DFT results

According to r2SCAN+rVV10, the band of the bend of OH bonded to Si (mixed with the Si-O stretch of OH bonded to Si; 2 modes per cell) at the reacting site after the step O-HfI3* + H2O → O-HfI2(OH)* + HI (earlier: HfI4 binds at O-H and loses I as HI) on hydroxylated (101) face of α-cristobalite SiO2 with 4.9 OH nm⁻² present as single silanols (1.6 nm² surface cell) (remark: such values missed their lab check in r2SCAN+rVV10; the product may have lower forms) has an intensity-weighted band center in the harmonic approximation of 880 cm-1.